Computed values

- amorphous In-Ga-Zn oxide (In:Ga:Zn = 3:1:1), O atom (neighbours Ga at 1.91 Å (which has 5 O), Ga at 2.08 Å (5 O), In at 2.18 Å (6 O), In at 2.19 Å (6 O)), defect-free, quenched sample 1, 1 eV broadening, energy scale calibrated to ZnO's measured peak: r²SCAN with a full core hole (remark: such values missed their lab check; a learned potential made the glass) onset of the O K-edge absorption (where the cross-section reaches 0.25 Mb) 532.55 eV, centroid of the O K-edge absorption (over 528 to 548 eV) 538.48 eV, peak energy of the O K-edge absorption (1st of 2 peaks) 534.5 eV, peak energy of the O K-edge absorption (2nd of 2 peaks) 539.0 eV
- non-crystalline In-Zn oxide of metal composition In:Zn = 1:1, O atom (neighbours Zn at 1.92 Å (which has 4 O), In at 2.18 Å (6 O), In at 2.23 Å (5 O), In at 2.38 Å (3 O); 3.76 Å from the defect) at an O vacancy (charge 0; the missing O was bonded to 2 In and 1 Zn; nearest metals In at 1.7 Å, Zn at 2.0 Å, In at 2.2 Å, In at 3.1 Å and Zn at 3.8 Å), 1 eV broadening, energy scale calibrated to ZnO's measured peak: r²SCAN with a full core hole (remark: such values missed their lab check; a learned potential made the glass) onset of the O K-edge absorption (where the cross-section reaches 0.25 Mb) 531.59 eV, centroid of the O K-edge absorption (over 528 to 548 eV) 538.14 eV, peak energy of the O K-edge absorption (1st of 4 peaks) 533.0 eV, peak energy of the O K-edge absorption (2nd of 4 peaks) 535.2 eV, peak energy of the O K-edge absorption (3rd of 4 peaks) 537.5 eV, peak energy of the O K-edge absorption (4th of 4 peaks) 541.0 eV
- amorphous indium gallium zinc oxide with an atomic ratio of In:Ga:Zn = 1:3:6, O atom (neighbours Zn at 2.01 Å (which has 4 O), Zn at 2.08 Å (5 O), Zn at 2.11 Å (4 O), In at 2.23 Å (6 O)), defect-free, quenched sample 2, 1 eV broadening, energy scale calibrated to ZnO's measured peak: r²SCAN with half a core hole (remark: such values missed their lab check; a learned potential made the glass) onset of the O K-edge absorption (where the cross-section reaches 0.25 Mb) 531.27 eV, centroid of the O K-edge absorption (over 528 to 548 eV) 538.74 eV, peak energy of the O K-edge absorption (1st of 2 peaks) 533.9 eV, peak energy of the O K-edge absorption (2nd of 2 peaks) 542.4 eV
- amorphous indium gallium zinc oxide with an atomic ratio of In:Ga:Zn = 1:2:1, O atom (neighbours Ga at 1.84 Å (which has 4 O), Ga at 1.86 Å (4 O), Zn at 1.89 Å (4 O); 2.48 Å from the defect) at an O vacancy (charge +2; the missing O was bonded to 3 Ga; nearest metals Ga at 2.5 Å, Ga at 2.7 Å, Ga at 3.3 Å, Zn at 3.3 Å and Zn at 3.4 Å), 1 eV broadening, energy scale calibrated to ZnO's measured peak: LAK with a full core hole on r²SCAN geometries (remark: such values missed their lab check; a learned potential made the glass; includes a lasting rearrangement of the glass) onset of the O K-edge absorption (where the cross-section reaches 0.25 Mb) 532.73 eV, centroid of the O K-edge absorption (over 528 to 548 eV) 538.77 eV, peak energy of the O K-edge absorption (1st of 3 peaks) 536.2 eV, peak energy of the O K-edge absorption (2nd of 3 peaks) 538.3 eV, peak energy of the O K-edge absorption (3rd of 3 peaks) 543.7 eV
- amorphous-phase InGaZnO4, O atom (of a hydroxyl; neighbours Ga at 1.87 Å (which has 4 O), In at 2.21 Å (6 O); H at 0.991 Å; 0.99 Å from the defect) at interstitial H (charge +1; as a hydroxyl; nearest metals Ga at 2.4 Å, Ga at 2.5 Å, In at 2.5 Å, In at 2.6 Å and Zn at 3.3 Å), 1 eV broadening, energy scale calibrated to ZnO's measured peak: r²SCAN with half a core hole (remark: such values missed their lab check; a learned potential made the glass) onset of the O K-edge absorption (where the cross-section reaches 0.25 Mb) 533.80 eV, centroid of the O K-edge absorption (over 528 to 548 eV) 540.27 eV, peak energy of the O K-edge absorption (1st of 2 peaks) 536.5 eV, peak energy of the O K-edge absorption (2nd of 2 peaks) 540.0 eV
- amorphous indium gallium zinc oxide with an atomic ratio of In:Ga:Zn = 2:1:1, O atom (neighbours Ga at 1.84 Å (which has 3 O), In at 2.13 Å (6 O), In at 2.15 Å (6 O); 3.07 Å from the defect) at an O vacancy (charge 0; the missing O was bonded to 1 In, 1 Ga and 1 Zn; nearest metals Zn at 1.5 Å, Ga at 1.7 Å, In at 2.1 Å, Ga at 2.9 Å and Zn at 3.5 Å), 1 eV broadening, energy scale calibrated to ZnO's measured peak: r²SCAN with a full core hole (remark: such values missed their lab check; a learned potential made the glass) onset of the O K-edge absorption (where the cross-section reaches 0.25 Mb) 531.52 eV, centroid of the O K-edge absorption (over 528 to 548 eV) 538.73 eV, peak energy of the O K-edge absorption (1st of 4 peaks) 533.2 eV, peak energy of the O K-edge absorption (2nd of 4 peaks) 536.1 eV, peak energy of the O K-edge absorption (3rd of 4 peaks) 538.9 eV, peak energy of the O K-edge absorption (4th of 4 peaks) 545.4 eV
- amorphous In-Zn oxide (In:Zn = 1:3), O atom (neighbours Zn at 1.93 Å (which has 4 O), Zn at 2.08 Å (4 O), In at 2.13 Å (4 O), In at 2.48 Å (6 O); 1.81 Å from the defect) at an O vacancy (charge +2; the missing O was bonded to 4 In; nearest metals In at 2.2 Å, In at 2.5 Å, In at 2.6 Å, In at 2.6 Å and Zn at 2.9 Å), 1 eV broadening, energy scale calibrated to ZnO's measured peak: r²SCAN with half a core hole (remark: such values missed their lab check; a learned potential made the glass) onset of the O K-edge absorption (where the cross-section reaches 0.25 Mb) 531.38 eV, centroid of the O K-edge absorption (over 528 to 548 eV) 537.99 eV, peak energy of the O K-edge absorption (1st of 2 peaks) 534.4 eV, peak energy of the O K-edge absorption (2nd of 2 peaks) 546.8 eV
- non-crystalline In-Ga oxide of metal composition In:Ga = 1:1, O atom (neighbours In at 2.09 Å (which has 6 O), In at 2.11 Å (6 O), In at 2.24 Å (5 O), In at 2.26 Å (6 O); 3.19 Å from the defect) at an O vacancy (charge +2; the missing O was bonded to 1 In and 2 Ga; nearest metals Ga at 1.9 Å, In at 2.5 Å, Ga at 2.7 Å, In at 3.4 Å and Ga at 3.5 Å), 1 eV broadening, energy scale calibrated to ZnO's measured peak: r²SCAN with a full core hole (remark: such values missed their lab check; a learned potential made the glass; includes a lasting rearrangement of the glass) onset of the O K-edge absorption (where the cross-section reaches 0.25 Mb) 531.73 eV, centroid of the O K-edge absorption (over 528 to 548 eV) 538.28 eV, peak energy of the O K-edge absorption (1st of 2 peaks) 532.9 eV, peak energy of the O K-edge absorption (2nd of 2 peaks) 539.4 eV